{"formula": "LaRhPtIn", "sg": "P-6m2", "xc": "DFT-r2SCAN", "plasma energy [eV]": 3.91, "Fermi velocity v_F (rms) [×10⁵ m/s]": 5.01, "ρ_0 × λ [×10⁻¹⁶ Ω m²]": 16.7, "lowest plasma frequency ω_p [eV]": 3.23, "ħω_p (max) [eV]": 4.21, "figure of merit ρλ along the optimal transport axis [×10⁻¹⁶ Ω m²]": 14.8}
{"formula": "TiAgAuZn", "sg": "F-43m", "xc": "DFT-r2SCAN", "plasma energy [eV]": 3.77, "Fermi velocity v_F (rms) [×10⁵ m/s]": 4.38, "ρ_0 × λ [×10⁻¹⁶ Ω m²]": 15.6}
{"formula": "Gd2Ni7", "sg": "R-3m", "xc": "DFT-r2SCAN", "plasma energy [eV]": 2.77, "Fermi velocity v_F (rms) [×10⁵ m/s]": 2.29, "ρ_0 × λ [×10⁻¹⁶ Ω m²]": 17.0, "lowest plasma frequency ω_p [eV]": 2.26, "ħω_p (max) [eV]": 2.99, "figure of merit ρλ along the optimal transport axis [×10⁻¹⁶ Ω m²]": 15.1}
{"formula": "Y12Co6Ag", "sg": "Im-3", "xc": "DFT-r2SCAN", "plasma energy [eV]": 1.54, "Fermi velocity v_F (rms) [×10⁵ m/s]": 1.60, "ρ_0 × λ [×10⁻¹⁶ Ω m²]": 38.1, "transport spin polarization [%]": -4}
{"formula": "LaCrAs2", "sg": "R-3m", "xc": "DFT-r2SCAN", "plasma energy [eV]": 0.83, "Fermi velocity v_F (rms) [×10⁵ m/s]": 3.34, "ρ_0 × λ [×10⁻¹⁶ Ω m²]": 267}
{"formula": "Ca3Rh4Sn2", "sg": "C2/m", "xc": "DFT-r2SCAN", "plasma energy [eV]": 3.46, "Fermi velocity v_F (rms) [×10⁵ m/s]": 4.06, "ρ_0 × λ [×10⁻¹⁶ Ω m²]": 18.7, "lowest plasma frequency ω_p [eV]": 2.24, "ħω_p (max) [eV]": 4.64, "figure of merit ρλ along the optimal transport axis [×10⁻¹⁶ Ω m²]": 11.8}
{"formula": "Zr2PdPt", "sg": "Amm2", "xc": "DFT-r2SCAN", "plasma energy [eV]": 3.59, "Fermi velocity v_F (rms) [×10⁵ m/s]": 4.83, "ρ_0 × λ [×10⁻¹⁶ Ω m²]": 19.2, "lowest plasma frequency ω_p [eV]": 3.26, "ħω_p (max) [eV]": 4.15, "figure of merit ρλ along the optimal transport axis [×10⁻¹⁶ Ω m²]": 14.2}
{"formula": "LaCo3", "sg": "R-3m", "xc": "DFT-r2SCAN", "plasma energy [eV]": 3.13, "Fermi velocity v_F (rms) [×10⁵ m/s]": 2.87, "ρ_0 × λ [×10⁻¹⁶ Ω m²]": 16.2, "lowest plasma frequency ω_p [eV]": 1.84, "ħω_p (max) [eV]": 3.61, "figure of merit ρλ along the optimal transport axis [×10⁻¹⁶ Ω m²]": 12.4}
{"formula": "Y2Sc3Sn4", "sg": "P21/c", "xc": "DFT-r2SCAN", "plasma energy [eV]": 1.98, "Fermi velocity v_F (rms) [×10⁵ m/s]": 2.88, "ρ_0 × λ [×10⁻¹⁶ Ω m²]": 37.7, "lowest plasma frequency ω_p [eV]": 1.35, "ħω_p (max) [eV]": 2.26, "figure of merit ρλ along the optimal transport axis [×10⁻¹⁶ Ω m²]": 29.8}
{"formula": "La5Ni2Cu", "sg": "I4/mcm", "xc": "DFT-r2SCAN", "plasma energy [eV]": 2.34, "Fermi velocity v_F (rms) [×10⁵ m/s]": 2.56, "ρ_0 × λ [×10⁻¹⁶ Ω m²]": 25.5, "lowest plasma frequency ω_p [eV]": 2.31, "ħω_p (max) [eV]": 2.40, "figure of merit ρλ along the optimal transport axis [×10⁻¹⁶ Ω m²]": 25.5}
{"formula": "La4NiGa12", "sg": "Im-3m", "xc": "DFT-r2SCAN", "plasma energy [eV]": 3.40, "Fermi velocity v_F (rms) [×10⁵ m/s]": 5.85, "ρ_0 × λ [×10⁻¹⁶ Ω m²]": 26.5}
{"formula": "Y6CO2N2", "sg": "C2/m", "xc": "DFT-r2SCAN", "plasma energy [eV]": 3.28, "Fermi velocity v_F (rms) [×10⁵ m/s]": 5.21, "ρ_0 × λ [×10⁻¹⁶ Ω m²]": 24.4, "lowest plasma frequency ω_p [eV]": 2.77, "ħω_p (max) [eV]": 3.60, "figure of merit ρλ along the optimal transport axis [×10⁻¹⁶ Ω m²]": 19.7}
{"formula": "AgOs2F12", "sg": "P-1", "xc": "r2SCAN+rVV10", "plasma energy [eV]": 0.33, "Fermi velocity v_F (rms) [×10⁵ m/s]": 0.49, "ρ_0 × λ [×10⁻¹⁶ Ω m²]": 235, "lowest plasma frequency ω_p [eV]": 0.24, "ħω_p (max) [eV]": 0.39, "figure of merit ρλ along the optimal transport axis [×10⁻¹⁶ Ω m²]": 176}
{"formula": "Ba4SrInAl5", "sg": "P-6m2", "xc": "DFT-r2SCAN", "plasma energy [eV]": 2.36, "Fermi velocity v_F (rms) [×10⁵ m/s]": 3.01, "ρ_0 × λ [×10⁻¹⁶ Ω m²]": 29.9, "lowest plasma frequency ω_p [eV]": 2.30, "ħω_p (max) [eV]": 2.48, "figure of merit ρλ along the optimal transport axis [×10⁻¹⁶ Ω m²]": 27.6}
{"formula": "La3MgIn2", "sg": "P4/mmm", "xc": "DFT-r2SCAN", "plasma energy [eV]": 2.63, "Fermi velocity v_F (rms) [×10⁵ m/s]": 3.45, "ρ_0 × λ [×10⁻¹⁶ Ω m²]": 29.2, "lowest plasma frequency ω_p [eV]": 2.48, "ħω_p (max) [eV]": 2.70, "figure of merit ρλ along the optimal transport axis [×10⁻¹⁶ Ω m²]": 28.4}
{"formula": "YPd7Zn5", "sg": "Imm2", "xc": "DFT-r2SCAN", "plasma energy [eV]": 4.02, "Fermi velocity v_F (rms) [×10⁵ m/s]": 5.57, "ρ_0 × λ [×10⁻¹⁶ Ω m²]": 18.5, "lowest plasma frequency ω_p [eV]": 3.92, "ħω_p (max) [eV]": 4.15, "figure of merit ρλ along the optimal transport axis [×10⁻¹⁶ Ω m²]": 17.7}